Calculated properties

| Formula | Symmetry | Functional | Result |
|---|---|---|---|
| tetragonal In3SbSe2 | I4/mmm, No. 139 | r²SCAN+rVV10 | band centre from the Fermi level (filled shells, Sb 5p) -3.10 eV; electrons per atom (filled shells, Se 4p) 4.5; band centre from the Fermi level (filled shells, Se 4p) -3.64 eV |
| tetragonal La2MgMnC (lanthanum magnesium manganese carbide) | P4/mmm, No. 123 | r2SCAN | formation energy -0.14 eV per atom |